Relaxed structures from a DFT study of an ordered monolayer of the carboxylic acid C13H10O2 (R-COOH → RCOO* + H*, R = biphenyl-4-yl, H* on a surface anion) on bare GaN(10-10)

They can include metastable forms, forms that only their symmetry keeps from distorting, and reference structures, such as a clean host or a free molecule. Many lattices were held, and may come from another functional. Learned potentials proposed many of the starting structures, and made any amorphous part.

A slab (26 C, 24 Ga, 20 H, 24 N and 4 O atoms), relaxed in rev-vdW-DF2 with the first 24 atoms held:
98
Lattice="-8.053 1.5158 0 -0.3234 -6.0632 0 0 0 42" pbc="T T F"
N -2.652 -5.104 1
N -7.912 -2.072 1
N -5.12 -0.557 1
Ga -7.057 -3.647 1.248
Ga -4.265 -2.131 1.248
Ga -1.473 -0.616 1.248
Ga -1.551 -3.802 1.797
Ga -6.812 -0.77 1.797
Ga -4.02 0.746 1.797
N -5.271 -3.609 1.881
N -2.479 -2.093 1.881
N -7.74 0.939 1.881
N -1.259 -4.341 3.729
N -6.519 -1.309 3.729
N -3.727 0.207 3.729
Ga -0.334 -6.043 3.779
Ga -5.595 -3.012 3.779
Ga -2.803 -1.496 3.779
Ga -2.953 -4.549 4.622
N -6.677 -4.348 4.649
N -3.885 -2.832 4.649
Ga -8.214 -1.517 4.622
N -1.093 -1.316 4.649
Ga -5.422 -0.001 4.622
N -2.656 -5.097 6.508
Ga -6.979 -3.785 6.518
Ga -4.192 -2.268 6.511
N -7.921 -2.072 6.488
Ga -1.401 -0.749 6.513
N -5.115 -0.548 6.486
Ga -4.357 -5.3 7.433
Ga -1.554 -3.79 7.436
N -5.271 -3.581 7.432
N -2.492 -2.071 7.448
Ga -6.823 -0.749 7.393
N -7.764 0.966 7.431
N -6.504 -1.319 9.22
Ga -8.318 -4.516 9.317
N -1.247 -4.336 9.324
Ga -5.627 -3.056 9.31
Ga -2.808 -1.506 9.286
N -3.736 0.191 9.314
Ga -5.512 0.083 10.129
Ga -2.958 -4.555 10.207
N -6.68 -4.324 10.211
N -3.877 -2.856 10.184
Ga -8.164 -1.499 10.156
N -1.079 -1.339 10.16
H -1.251 -1.006 11.121
H -3.997 -2.586 11.173
O -2.61 -5.37 11.897
O -5.511 -0.752 11.924
O -7.596 -1.707 12.01
C -6.431 -1.44 12.497
C -2.64 -4.655 13.015
O -2.936 -3.452 13.053
H -1.471 -1.231 13.251
H -7.519 -3.614 13.681
C -6.108 -1.988 13.83
C -2.266 -5.421 14.243
C -1.494 -0.686 14.195
H -4.593 -0.503 14.243
C -6.748 -3.145 14.294
C -5.106 -1.394 14.61
H -0.764 -2.378 15.267
C -1.101 -1.343 15.357
C -2.341 -4.786 15.49
H -2.702 -3.756 15.528
C -6.379 -3.703 15.513
H -6.897 -4.605 15.84
C -4.76 -1.943 15.837
C -5.378 -3.117 16.316
H -3.966 -1.459 16.407
C -1.161 -0.712 16.617
C -1.964 -5.449 16.652
H -7.863 -1.588 16.851
H -5.767 0.491 17.346
H -2.031 -4.908 17.597
C -4.993 -3.712 17.62
C -8.125 -1.137 17.81
C -0.751 -1.419 17.858
C -5.462 -4.98 18.015
H -3.764 -2.035 18.266
C -4.156 -3.022 18.52
H -7.251 -2.775 18.906
C -7.767 -1.814 18.977
C -1.035 -0.883 19.13
H -1.571 0.063 19.22
C -4.817 0.546 19.26
H -5.217 -0.431 19.54
C -3.819 -3.564 19.759
C -4.318 -4.812 20.141
C -8.058 -1.265 20.228
C -0.66 -1.549 20.295
H -3.161 -3.002 20.426
H -4.066 -5.233 21.117
H -7.771 -1.792 21.141
H -0.892 -1.103 21.266

A slab (26 C, 24 Ga, 20 H, 24 N and 4 O atoms), relaxed in rev-vdW-DF2 with the first 24 atoms held:
98
Lattice="8.3763 4.5474 0 -2.4687 4.5474 0 0 0 42" pbc="T T F"
N 0.464 2.475 1
N 3.256 3.991 1
N 6.048 5.507 1
Ga 1.319 0.9 1.248
Ga 4.111 2.416 1.248
Ga 6.903 3.932 1.248
Ga -1.228 2.262 1.797
Ga 1.564 3.777 1.797
Ga 4.356 5.293 1.797
N -2.155 3.97 1.881
N 0.637 5.486 1.881
N 3.429 7.002 1.881
N -0.935 1.723 3.729
N 1.857 3.239 3.729
N 4.649 4.754 3.729
Ga -0.011 0.02 3.779
Ga 2.781 1.536 3.779
Ga 5.573 3.052 3.779
Ga 0.163 3.03 4.622
Ga 2.955 4.546 4.622
N -0.769 4.747 4.649
Ga 5.747 6.062 4.622
N 2.023 6.263 4.649
N 4.815 7.778 4.649
Ga 1.397 0.767 6.517
Ga 4.183 2.274 6.517
N 0.455 2.48 6.51
Ga 6.976 3.797 6.508
N 3.244 3.988 6.487
N 6.057 5.517 6.486
Ga 1.554 3.799 7.44
Ga 4.346 5.31 7.386
N 0.613 5.51 7.44
Ga 7.137 6.819 7.437
N 3.429 7.03 7.417
N 6.206 8.539 7.451
N 4.661 4.739 9.211
Ga -0.003 0.007 9.288
Ga 2.853 1.561 9.328
N 1.862 3.239 9.311
N 7.428 6.253 9.338
Ga 3.058 7.547 9.293
Ga 2.939 4.648 10.121
Ga 0.165 3.047 10.204
N -0.755 4.749 10.162
Ga 5.696 6.035 10.168
N 2.032 6.269 10.202
N 4.821 7.751 10.181
H -0.949 5.014 11.14
H 4.693 8.041 11.162
O 3.612 4.194 11.917
O 5.684 5.172 11.931
O 0.595 2.479 11.978
C 4.793 4.34 12.374
O -1.426 3.248 12.639
H 1.485 6.399 12.819
C -0.333 2.713 12.896
C 5.182 3.475 13.509
C 2.145 6.745 13.619
H 1.943 1.451 13.744
C 0.018 2.26 14.271
H 6.571 4.885 14.365
C 1.219 1.593 14.546
C 6.104 3.906 14.47
C 2.471 5.929 14.695
H 2.023 4.933 14.753
H 6.533 7.503 15.084
C -0.91 2.436 15.307
C 3.921 7.651 15.567
C 3.336 6.377 15.714
C 1.465 1.083 15.816
H 3.069 3.654 15.997
H -0.075 5.081 15.983
H 4.613 8.027 16.324
C -0.662 1.923 16.575
C 0.522 1.206 16.855
C 3.36 4.165 16.918
C 3.583 5.555 16.921
H 6.965 6.621 17.354
H 0.397 4.713 17.887
H 3.362 2.333 18.049
C 3.537 3.41 18.076
C 4.008 6.151 18.124
C 0.742 0.562 18.173
H 4.164 7.231 18.174
C -0.463 4.614 18.554
H 7.047 5.27 18.818
C 8.052 4.928 19.076
C 3.953 4.017 19.263
C 4.195 5.393 19.279
C -0.272 3.974 19.777
H 0.72 3.594 20.033
H 4.094 3.416 20.166
H 4.521 5.888 20.198
C 5.774 8.838 20.302
C -1.342 3.81 20.661
H 7.391 4.163 20.977
H -1.193 3.303 21.617

A slab (26 C, 24 Ga, 20 H, 24 N and 4 O atoms), relaxed in rev-vdW-DF2 with the first 24 atoms held:
98
Lattice="-8.053 1.5158 0 -0.3234 -6.0632 0 0 0 42" pbc="T T F"
N -2.652 -5.104 1
N -7.912 -2.072 1
N -5.12 -0.557 1
Ga -7.057 -3.647 1.248
Ga -4.265 -2.131 1.248
Ga -1.473 -0.616 1.248
Ga -1.551 -3.802 1.797
Ga -6.812 -0.77 1.797
Ga -4.02 0.746 1.797
N -5.271 -3.609 1.881
N -2.479 -2.093 1.881
N -7.74 0.939 1.881
N -1.259 -4.341 3.729
N -6.519 -1.309 3.729
N -3.727 0.207 3.729
Ga -0.334 -6.043 3.779
Ga -5.595 -3.012 3.779
Ga -2.803 -1.496 3.779
Ga -2.953 -4.549 4.622
N -6.677 -4.348 4.649
N -3.885 -2.832 4.649
Ga -8.214 -1.517 4.622
N -1.093 -1.316 4.649
Ga -5.422 -0.001 4.622
N -2.664 -5.098 6.49
Ga -6.977 -3.786 6.513
Ga -4.19 -2.273 6.523
N -7.909 -2.07 6.483
Ga -1.401 -0.745 6.509
N -5.119 -0.551 6.508
Ga -4.352 -5.297 7.448
Ga -1.567 -3.772 7.382
N -5.296 -3.585 7.448
N -2.482 -2.051 7.431
Ga -6.815 -0.771 7.429
N -7.745 0.949 7.437
N -1.248 -4.356 9.212
Ga -8.373 -4.526 9.261
Ga -5.522 -3.013 9.346
Ga -2.85 -1.539 9.319
N -6.529 -1.324 9.313
N -3.716 0.202 9.328
Ga -2.963 -4.454 10.133
Ga -0.207 -3.037 10.122
N -6.675 -4.359 10.185
N -3.864 -2.84 10.199
N -1.08 -1.319 10.159
Ga -5.425 -0.008 10.217
H -1.252 -1.039 11.136
H -6.753 -4.115 11.189
O -2.215 -4.964 11.925
O -0.369 -3.608 11.972
O -5.233 -0.687 11.959
C -1.174 -4.473 12.496
C -5.214 0.059 13.05
O -5.859 -4.805 13.093
H -4.296 -2.525 13.208
C -0.824 -4.952 13.848
H -1.888 -0.553 13.816
C -4.285 -2.011 14.174
H -7.395 -1.897 14.172
C -4.75 -0.689 14.259
C -1.1 -0.043 14.376
C -7.88 -2.783 14.587
H -3.486 -3.696 15.21
C -3.83 -2.666 15.317
C -4.759 -0.052 15.505
H -5.445 -5.087 15.561
C -0.682 -0.547 15.602
C -7.488 -3.277 15.822
H -1.164 -1.452 15.973
C -8.051 -4.456 16.355
H -6.694 -2.746 16.352
C -3.835 -2.038 16.581
C -4.315 -0.713 16.645
H -2.545 -4.47 16.765
H -0.311 -2.338 17.497
H -4.335 -0.172 17.592
C -2.72 -3.993 17.731
C -7.268 1.055 17.653
C -3.357 -2.738 17.803
C -7.698 -0.209 18.107
H -6.345 -3.303 18.18
C -6.711 -4.286 18.482
H -1.818 -5.637 18.793
C -2.297 -4.659 18.882
C -3.529 -2.173 19.084
H -4.028 -1.209 19.197
C -7.287 -0.714 19.339
C -6.29 -4.794 19.71
H -7.652 -1.691 19.664
C -2.476 -4.081 20.141
C -6.42 0.023 20.15
C -3.089 -2.829 20.232
H -5.6 -4.208 20.321
H -2.139 -4.603 21.04
H -6.097 -0.373 21.116
H -3.234 -2.358 21.208

A slab (13 C, 16 Ga, 10 H, 16 N and 2 O atoms), relaxed in rev-vdW-DF2 with the first 16 atoms held:
57
Lattice="0.3234 6.0632 0 -5.2608 3.0316 0 0 0 42" pbc="T T F"
N -4.797 5.507 1
N -2.005 7.022 1
Ga -3.942 3.932 1.248
Ga -1.15 5.448 1.248
Ga -1.228 2.262 1.797
Ga -3.697 6.809 1.797
N -2.155 3.97 1.881
N -4.624 8.518 1.881
N -0.935 1.723 3.729
N -3.404 6.27 3.729
Ga -0.011 0.02 3.779
Ga -2.48 4.567 3.779
N -3.561 3.231 4.649
N -0.769 4.747 4.649
Ga -5.098 6.062 4.622
Ga -2.306 7.578 4.622
Ga -3.87 3.799 6.513
Ga -1.074 5.305 6.518
N -4.807 5.512 6.495
N -1.999 7.026 6.495
Ga -1.234 2.273 7.438
N -2.174 3.981 7.43
Ga -3.709 6.835 7.395
N -4.635 8.557 7.44
N -3.401 6.252 9.227
Ga -2.421 4.564 9.297
Ga 0.273 6.04 9.326
N -0.926 1.721 9.353
Ga 0.14 3.154 10.131
Ga -2.342 7.558 10.142
N -3.55 3.209 10.168
N -0.787 4.764 10.22
H -3.714 3.498 11.142
O -4.355 5.64 11.909
O -2.447 6.899 11.992
C -3.193 5.924 12.377
H -0.615 5.548 13.032
C -2.666 5.026 13.432
C -1.281 4.938 13.645
H -4.612 4.269 13.988
C -3.535 4.196 14.158
C -0.78 4.032 14.572
H -4.958 6.969 14.698
C -3.027 3.309 15.099
C -1.64 3.207 15.322
H -3.718 2.71 15.698
H -2.26 6.787 15.934
C -1.105 2.26 16.324
C -1.723 1.015 16.541
H -4.736 6.578 16.944
C 0.037 2.578 17.083
C -0.895 6.185 17.486
H -1.381 5.216 17.624
C -4.722 4.717 18.029
C -0.086 0.453 18.235
H -3.838 4.988 18.612
H -4.628 8.846 18.974

A slab (13 C, 16 Ga, 10 H, 16 N and 2 O atoms), relaxed in rev-vdW-DF2 with the first 16 atoms held:
57
Lattice="5.5842 3.0316 0 -2.4687 4.5474 0 0 0 42" pbc="T T F"
N 0.464 2.475 1
N 3.256 3.991 1
Ga 1.319 0.9 1.248
Ga 4.111 2.416 1.248
Ga -1.228 2.262 1.797
Ga 1.564 3.777 1.797
N -2.155 3.97 1.881
N 0.637 5.486 1.881
N -0.935 1.723 3.729
N 1.857 3.239 3.729
Ga -0.011 0.02 3.779
Ga 2.781 1.536 3.779
Ga 0.163 3.03 4.622
Ga 2.955 4.546 4.622
N -0.769 4.747 4.649
N 2.023 6.263 4.649
Ga 1.387 0.763 6.514
Ga 4.194 2.277 6.519
N 0.449 2.474 6.493
N 3.268 3.999 6.496
Ga -1.238 2.28 7.447
Ga 1.555 3.795 7.385
N 0.617 5.503 7.419
N -2.161 4.002 7.454
N 1.869 3.224 9.22
Ga 0.382 6.092 9.289
Ga 3.058 7.545 9.341
N 4.652 4.744 9.359
Ga 0.196 3.06 10.124
Ga 2.867 4.617 10.142
N -0.756 4.734 10.174
N 2.008 6.264 10.22
H -0.895 5.013 11.155
O 0.837 2.665 11.947
O 2.834 3.783 11.955
C 2.037 2.887 12.386
H 2.122 6.999 13.051
C 2.529 1.989 13.456
C 1.439 6.424 13.68
H 0.574 1.262 14.015
C 1.649 1.19 14.202
C 1.922 5.55 14.645
H 3.003 5.48 14.775
C -0.328 4.873 15.172
C 1.055 4.761 15.43
H -1.045 4.274 15.736
H 3.675 4.104 15.972
C 1.576 3.86 16.488
C 2.958 3.636 16.648
H -0.368 3.347 17.318
C 0.711 3.195 17.381
C 3.448 2.791 17.642
H 4.527 2.63 17.725
C 1.2 2.343 18.369
C 2.573 2.135 18.509
H 0.497 1.842 19.04
H 0.489 6.008 19.277

A slab (13 C, 16 Ga, 10 H, 16 N and 2 O atoms), relaxed in rev-vdW-DF2 with the first 16 atoms held:
57
Lattice="0.3234 6.0632 0 -5.2608 3.0316 0 0 0 42" pbc="T T F"
N -4.797 5.507 1
N -2.005 7.022 1
Ga -3.942 3.932 1.248
Ga -1.15 5.448 1.248
Ga -1.228 2.262 1.797
Ga -3.697 6.809 1.797
N -2.155 3.97 1.881
N -4.624 8.518 1.881
N -0.935 1.723 3.729
N -3.404 6.27 3.729
Ga -0.011 0.02 3.779
Ga -2.48 4.567 3.779
N -3.561 3.231 4.649
N -0.769 4.747 4.649
Ga -5.098 6.062 4.622
Ga -2.306 7.578 4.622
Ga -3.865 3.792 6.516
Ga -1.077 5.314 6.513
N -4.805 5.505 6.496
N -2.004 7.033 6.494
Ga -1.237 2.274 7.438
N -2.157 3.991 7.427
Ga -3.712 6.835 7.395
N -4.65 8.55 7.439
N -3.393 6.257 9.228
Ga -5.21 3.064 9.327
Ga -2.515 4.515 9.294
N -0.94 1.714 9.355
Ga -2.72 1.591 10.144
N -0.764 4.731 10.149
Ga -5.071 6.091 10.132
N -3.563 3.251 10.228
H -0.92 5.02 11.123
O -2.346 6.668 11.917
O -4.498 5.909 12.003
C -3.273 5.92 12.397
H -0.785 5.388 13.342
C -2.903 4.972 13.477
H -4.935 4.338 13.826
C -1.557 4.785 13.827
C -3.888 4.193 14.104
C -1.204 3.821 14.762
H -0.147 3.652 14.98
C -3.532 3.255 15.068
C -2.181 3.04 15.407
H -4.317 2.695 15.584
H -3.064 6.711 15.926
C -1.794 2.032 16.417
C -2.208 6.908 16.577
C -0.666 2.227 17.237
H -0.09 3.152 17.154
C -1.829 5.948 17.515
H -2.405 5.023 17.602
C -0.286 1.266 18.174
C -0.703 6.152 18.316
H -4.671 4.474 18.804
H -0.403 5.398 19.047

A slab (26 C, 40 Ga, 20 H, 40 N and 4 O atoms), relaxed in rev-vdW-DF2 with the first 40 atoms held:
130
Lattice="-2.1454 10.6106 0 -8.053 1.5158 0 0 0 42" pbc="T T F"
N -2.328 0.959 1
N -7.589 3.991 1
N -4.797 5.507 1
N -2.005 7.022 1
N -7.266 10.054 1
Ga -6.734 2.416 1.248
Ga -3.942 3.932 1.248
Ga -1.15 5.448 1.248
Ga -6.411 8.479 1.248
Ga -3.619 9.995 1.248
Ga -1.228 2.262 1.797
Ga -6.489 5.293 1.797
Ga -3.697 6.809 1.797
Ga -8.957 9.841 1.797
Ga -6.165 11.357 1.797
N -4.948 2.455 1.881
N -2.155 3.97 1.881
N -7.416 7.002 1.881
N -4.624 8.518 1.881
N -9.885 11.549 1.881
N -0.935 1.723 3.729
N -6.196 4.754 3.729
N -3.404 6.27 3.729
N -8.665 9.302 3.729
N -5.873 10.818 3.729
Ga -0.011 0.02 3.779
Ga -5.272 3.052 3.779
Ga -2.48 4.567 3.779
Ga -7.74 7.599 3.779
Ga -4.948 9.115 3.779
Ga -2.63 1.514 4.622
N -6.354 1.715 4.649
N -3.561 3.231 4.649
Ga -7.89 4.546 4.622
Ga -5.098 6.062 4.622
N -8.822 6.263 4.649
Ga -2.306 7.578 4.622
N -6.03 7.778 4.649
N -3.238 9.294 4.649
Ga -7.567 10.609 4.622
N -2.34 0.961 6.493
Ga -6.655 2.275 6.513
Ga -3.865 3.79 6.522
N -7.591 3.99 6.486
Ga -1.084 5.311 6.509
N -4.793 5.516 6.518
N -2.011 7.025 6.487
Ga -6.324 8.341 6.527
Ga -3.549 9.855 6.519
N -7.256 10.06 6.498
Ga -1.247 2.282 7.395
N -4.964 2.473 7.442
N -2.165 4.007 7.443
Ga -6.511 5.301 7.402
Ga -3.696 6.856 7.429
N -7.44 7.01 7.422
Ga -8.966 9.86 7.391
N -9.891 11.575 7.42
N -4.639 8.558 7.455
Ga -6.166 11.366 7.45
N -0.947 1.703 9.227
N -8.658 9.277 9.226
Ga -5.199 3.047 9.321
Ga -2.52 4.52 9.331
N -6.208 4.722 9.318
N -3.357 6.274 9.345
Ga -7.698 7.591 9.284
Ga -2.211 10.574 9.288
Ga -4.902 9.103 9.412
N -5.855 10.824 9.365
Ga -5.162 6.192 9.957
N -6.351 1.696 10.138
Ga -7.935 4.512 10.136
Ga -7.6 10.601 10.119
Ga -2.655 1.645 10.162
N -3.581 3.266 10.245
N -8.805 6.225 10.179
Ga -2.305 7.706 10.17
N -6.042 7.776 10.174
N -3.223 9.315 10.248
H -6.511 1.965 11.118
H -8.968 6.53 11.149
O -7.867 3.663 11.915
O -1.491 7.11 11.945
O -1.954 1.358 12.014
O -7.695 9.961 11.958
C -8.353 8.919 12.336
C -0.741 1.388 12.411
H -5.718 8.807 12.71
H -4.135 4.572 13.124
C -7.639 7.952 13.201
C -6.235 7.992 13.215
H -6.278 2.284 13.271
C -0.357 0.462 13.499
H -4.421 6.964 13.734
C -7.061 1.71 13.772
H -1.346 5.339 13.823
C -8.306 6.887 13.83
C -5.514 6.947 13.779
H -2.819 2.665 13.956
H -4.544 10.553 13.971
C -4.34 4.178 14.125
C -3.493 10.344 14.18
C -7.578 5.868 14.436
C -6.171 5.859 14.381
C -3.596 3.094 14.593
C -8.858 11.292 14.639
H -7.801 11.05 14.76
C -5.384 4.718 14.898
H -8.104 5.031 14.906
C -3.137 9.353 15.085
C -9.837 10.53 15.301
H -3.925 8.813 15.616
C -3.871 2.543 15.849
H -3.274 6.795 15.88
C -5.666 4.142 16.148
H -3.279 1.7 16.217
C -9.457 9.382 16.154
C -2.289 6.789 16.353
C -4.909 3.07 16.623
H -7.482 10.136 16.637
H -6.475 4.554 16.758
C -8.185 9.307 16.752
C -1.917 5.682 17.113
H -2.621 4.854 17.234
C -7.81 8.198 17.508
H -5.134 2.64 17.603
C -8.701 7.138 17.692
H -6.817 8.164 17.963
H -8.407 6.269 18.286

A slab (26 C, 40 Ga, 20 H, 40 N and 4 O atoms), relaxed in rev-vdW-DF2 with the first 40 atoms held:
130
Lattice="-13.6372 -1.5158 0 -0.3234 -6.0632 0 0 0 42" pbc="T T F"
N -5.444 -6.62 1
N -13.497 -5.104 1
N -2.652 -5.104 1
N -10.705 -3.588 1
N -7.912 -2.072 1
Ga -12.642 -6.679 1.248
Ga -9.85 -5.163 1.248
Ga -7.057 -3.647 1.248
Ga -4.265 -2.131 1.248
Ga -1.473 -0.616 1.248
Ga -4.343 -5.317 1.797
Ga -12.396 -3.802 1.797
Ga -1.551 -3.802 1.797
Ga -9.604 -2.286 1.797
Ga -6.812 -0.77 1.797
N -10.855 -6.64 1.881
N -8.063 -5.125 1.881
N -5.271 -3.609 1.881
N -13.324 -2.093 1.881
N -2.479 -2.093 1.881
N -4.051 -5.856 3.729
N -12.104 -4.341 3.729
N -1.259 -4.341 3.729
N -9.312 -2.825 3.729
N -6.519 -1.309 3.729
Ga -11.179 -6.043 3.779
Ga -0.334 -6.043 3.779
Ga -8.387 -4.527 3.779
Ga -5.595 -3.012 3.779
Ga -2.803 -1.496 3.779
N -12.261 -7.38 4.649
Ga -5.745 -6.065 4.622
N -9.469 -5.864 4.649
Ga -2.953 -4.549 4.622
N -6.677 -4.348 4.649
Ga -11.006 -3.033 4.622
Ga -0.161 -3.033 4.622
N -3.885 -2.832 4.649
Ga -8.214 -1.517 4.622
N -1.093 -1.316 4.649
Ga -12.574 -6.813 6.509
N -5.446 -6.612 6.488
Ga -9.764 -5.313 6.525
N -13.508 -5.101 6.492
N -2.644 -5.099 6.494
Ga -6.982 -3.786 6.526
N -10.705 -3.597 6.485
Ga -4.193 -2.266 6.513
N -7.91 -2.062 6.515
Ga -1.399 -0.757 6.517
Ga -7.134 -6.791 7.423
N -10.876 -6.639 7.426
Ga -4.353 -5.289 7.396
Ga -12.414 -3.777 7.389
Ga -1.559 -3.788 7.437
N -5.279 -3.569 7.441
Ga -9.62 -2.29 7.408
N -13.335 -2.055 7.438
N -2.497 -2.081 7.429
N -8.078 -5.089 7.451
N -4.042 -5.873 9.225
N -12.106 -4.362 9.22
Ga -11.139 -6.048 9.284
N -1.248 -4.342 9.349
Ga -5.637 -3.058 9.329
N -9.321 -2.857 9.325
Ga -2.745 -1.497 9.297
N -6.482 -1.304 9.336
Ga -0.056 -0.024 9.323
Ga -8.343 -4.561 9.403
Ga -8.282 -1.387 9.962
Ga -5.75 -5.933 10.149
Ga -2.986 -4.562 10.138
Ga -11.052 -3.054 10.132
Ga -0.185 -2.912 10.134
N -9.489 -5.866 10.196
N -6.675 -4.324 10.25
N -3.871 -2.852 10.165
N -11.93 -1.341 10.164
N -1.11 -1.301 10.219
H -12.413 -7.118 11.14
H -4.037 -2.567 11.14
O -4.969 -6.5 11.921
O -13.045 -4.976 11.906
O -3.074 -5.221 11.983
O -11.132 -3.725 11.969
C -3.805 -6.203 12.378
C -11.869 -4.71 12.351
H -9.267 -5.127 12.88
H -0.892 -0.45 12.993
C -11.308 -5.64 13.355
C -2.92 -1.028 13.424
C -9.915 -5.758 13.491
C -1.531 -1.081 13.613
H -13.235 -6.382 13.996
H -4.832 -1.855 13.999
C -12.152 -6.48 14.099
C -3.752 -1.887 14.16
C -9.382 -6.719 14.341
H -8.297 -6.835 14.394
C -0.987 -1.977 14.525
H -13.538 -3.557 14.629
C -11.286 -1.344 14.981
C -3.202 -2.765 15.086
C -9.891 -1.492 15.109
C -1.808 -2.829 15.286
H -11.955 -1.943 15.602
H -3.862 -3.404 15.677
H -10.924 -3.922 15.803
H -2.69 -5.327 15.934
C -9.318 -2.487 16.041
C -1.227 -3.765 16.274
C -9.989 -3.692 16.318
C -1.816 -5.019 16.514
H -7.556 -1.313 16.502
C -8.084 -2.253 16.678
H -13.244 -3.961 16.848
C -13.709 -4.939 17.001
C -9.448 -4.628 17.198
H -9.977 -5.567 17.378
C -1.274 -5.896 17.453
C -7.543 -3.19 17.557
H -1.421 -0.804 17.618
C -8.223 -4.382 17.822
C -13.168 -5.814 17.941
H -6.589 -2.984 18.048
C -13.767 -7.055 18.172
H -12.278 -5.521 18.502
H -7.801 -5.116 18.511
H -13.022 -1.679 18.91

A slab (26 C, 40 Ga, 20 H, 40 N and 4 O atoms), relaxed in rev-vdW-DF2 with the first 40 atoms held:
130
Lattice="-2.1454 10.6106 0 -8.053 1.5158 0 0 0 42" pbc="T T F"
N -2.328 0.959 1
N -7.589 3.991 1
N -4.797 5.507 1
N -2.005 7.022 1
N -7.266 10.054 1
Ga -6.734 2.416 1.248
Ga -3.942 3.932 1.248
Ga -1.15 5.448 1.248
Ga -6.411 8.479 1.248
Ga -3.619 9.995 1.248
Ga -1.228 2.262 1.797
Ga -6.489 5.293 1.797
Ga -3.697 6.809 1.797
Ga -8.957 9.841 1.797
Ga -6.165 11.357 1.797
N -4.948 2.455 1.881
N -2.155 3.97 1.881
N -7.416 7.002 1.881
N -4.624 8.518 1.881
N -9.885 11.549 1.881
N -0.935 1.723 3.729
N -6.196 4.754 3.729
N -3.404 6.27 3.729
N -8.665 9.302 3.729
N -5.873 10.818 3.729
Ga -0.011 0.02 3.779
Ga -5.272 3.052 3.779
Ga -2.48 4.567 3.779
Ga -7.74 7.599 3.779
Ga -4.948 9.115 3.779
Ga -2.63 1.514 4.622
N -6.354 1.715 4.649
N -3.561 3.231 4.649
Ga -7.89 4.546 4.622
Ga -5.098 6.062 4.622
N -8.822 6.263 4.649
Ga -2.306 7.578 4.622
N -6.03 7.778 4.649
N -3.238 9.294 4.649
Ga -7.567 10.609 4.622
N -2.341 0.96 6.493
Ga -6.654 2.275 6.515
Ga -3.865 3.789 6.522
N -7.591 3.989 6.486
Ga -1.085 5.31 6.508
N -4.792 5.515 6.517
N -2.011 7.025 6.487
Ga -6.324 8.342 6.525
Ga -3.547 9.856 6.518
N -7.255 10.061 6.499
Ga -1.248 2.28 7.395
N -4.963 2.473 7.446
N -2.166 4.005 7.442
Ga -6.509 5.301 7.399
Ga -3.696 6.855 7.428
N -7.44 7.01 7.417
Ga -8.967 9.862 7.39
N -9.89 11.576 7.422
Ga -4.02 0.756 7.453
N -4.637 8.558 7.451
N -0.947 1.701 9.227
N -8.659 9.28 9.226
Ga -5.195 3.046 9.328
Ga -2.522 4.516 9.33
N -6.205 4.721 9.313
N -3.359 6.27 9.343
Ga -7.7 7.594 9.275
Ga -2.21 10.572 9.293
Ga -4.9 9.103 9.405
N -5.855 10.823 9.369
Ga -5.164 6.192 9.953
N -6.352 1.701 10.147
Ga -7.937 4.522 10.121
Ga -7.604 10.604 10.12
Ga -2.648 1.637 10.175
N -8.806 6.232 10.165
Ga -2.305 7.698 10.172
N -6.043 7.777 10.162
N -3.222 9.307 10.247
N -3.575 3.26 10.254
H -6.501 1.958 11.132
H -8.964 6.532 11.138
O -7.887 3.733 11.911
O -1.489 7.067 11.944
O -1.916 1.281 12.011
O -7.743 9.981 11.963
C -8.356 8.908 12.328
C -0.703 1.384 12.396
H -5.724 8.856 12.568
H -3.976 4.659 13.086
C -6.189 8.037 13.115
C -7.59 7.954 13.163
H -6.25 2.748 13.439
C -0.221 0.471 13.456
H -4.32 7.083 13.587
C -5.409 7.035 13.678
H -4.271 10.103 13.694
C -6.927 1.994 13.847
C -8.195 6.883 13.84
H -1.232 5.301 13.883
H -2.513 2.9 14.002
C -3.225 10.115 14.002
C -4.105 4.343 14.127
C -6.003 5.954 14.35
C -7.407 5.91 14.452
C -3.278 3.344 14.643
C -8.589 11.648 14.729
C -5.138 4.892 14.909
C -2.734 9.161 14.882
H -5.389 1.079 15.001
H -7.883 5.075 14.974
H -3.422 8.401 15.255
C -9.425 10.641 15.251
H -6.801 9.964 15.666
C -3.449 2.898 15.957
C -8.888 9.564 16.119
C -5.32 4.415 16.218
C -7.5 9.344 16.229
H -2.794 2.121 16.362
C -4.474 3.435 16.741
H -6.122 4.831 16.833
C -1.687 7.181 16.829
H -2.77 7.313 16.784
C -6.991 8.313 17.015
H -5.91 8.161 17.068
C -9.233 7.66 17.61
C -7.855 7.464 17.711
H -4.622 3.081 17.764
H -1.87 5.486 18.142
H -7.456 6.654 18.326
